Calculated properties

1. amorphous SiO2 with 4.1 OH per nm², C atom (in a molecule with no bond to the surface; bonded to H, C and N; one of 2 alike) of intact adsorbed imidazole, coverage 0.69 per nm²: PBEsol ΔSCF on r2SCAN+rVV10 geometries (remark: not checked against measurements; one small patch, and a learned potential made the glass; the surface is metastable, as it has a lower form) core-level C 1s binding-energy shift (relative to C bonded to H, C and N in gaseous imidazole, 1.37 and 1.37 Å from its heavy neighbours) -0.12 eV
2. O(2×2)/Ru(0001) surface with hcp-site O at 1/4 ML coverage, C atom (bonded to 2 H and 2 C) of intact adsorbed Si(nPr)Cl3, at a coverage of 0.99/nm²: PBEsol ΔSCF on r2SCAN+rVV10 geometries (remark: not checked against measurements; at best metastable, as a reacted form is lower) core-level C 1s binding-energy shift (relative to C bonded to 2 H and 2 C in gaseous Si(nPr)Cl3, after adding the adsorbate-free surface's work function) -0.89 eV
3. Mo(110) slab with a p(2×1) array of O adatoms in threefold-coordinated hollows (½ monolayer), C atom (bonded to 3 H and N; one of 8 alike) of intact adsorbed Zr(NMe2)4, at a coverage of 0.89/nm²: r2SCAN ΔSCF on r2SCAN+rVV10 geometries (remark: not checked against measurements; partly dissociated, with a bond stretched by over 18%) C 1s binding energy plus the adsorbate-free surface's work function, minus the 1s binding energy of C bonded to 3 H and N in gas-phase Zr(NMe2)4 -0.61 eV, initial-state part of the C 1s shift (relative to C bonded to 3 H and N in gaseous Zr(NMe2)4, after adding the adsorbate-free surface's work function) 1.37 eV, final-state (screening) part of the C 1s shift (relative to C bonded to 3 H and N in gaseous Zr(NMe2)4, after adding the adsorbate-free surface's work function) -1.98 eV
4. Si(100)-(2×1), with one H on each dimer atom, C atom (in CHF2; bonded to H and 2 F, and to Si of the surface) of reacted CF2 (turned into CHF2 (with H from the slab, on Si)), coverage 0.85 per nm²: r2SCAN ΔSCF on r2SCAN+rVV10 geometries (remark: not checked against measurements; other products may be lower) E_B(C 1s) − E_B(C 1s of C bonded to 2 F in gas-phase CF2) -5.15 eV, C 1s initial-state shift vs. C bound to 2 F in CF2(g) -1.42 eV, final-state term of ΔBE(C 1s) vs. gas-phase CF2 (reference C bonded to 2 F) -3.73 eV
5. amorphous HfO2 with 6.7 OH groups/nm², C atom (bonded to 2 H and 2 C; level with the adsorbate-free surface's top heavy atom) of intact adsorbed BuSH, at a coverage of 0.84/nm²: PBEsol ΔSCF on r2SCAN+rVV10 geometries (remark: not checked against measurements; one small patch, and a learned potential made the glass) core-level C 1s binding-energy shift (relative to C bonded to 2 H and 2 C in gaseous BuSH, 1.52 and 1.53 Å from its heavy neighbours) -1.40 eV
6. amorphous Al2O3 with 7.2 OH groups/nm², C atom (in C2H5; bonded to 3 H and C) of reacted ZnEt2 (split into C2H5Zn (on O) and C2H5 (on Al)), at a coverage of 0.45/nm²: PBEsol ΔSCF on r2SCAN+rVV10 geometries (remark: not checked against measurements; one small patch, and a learned potential made the glass; the surface is metastable, as it has a lower form; other products may be lower) core-level C 1s binding-energy shift (relative to C bonded to 3 H and C in gaseous ZnEt2) -0.94 eV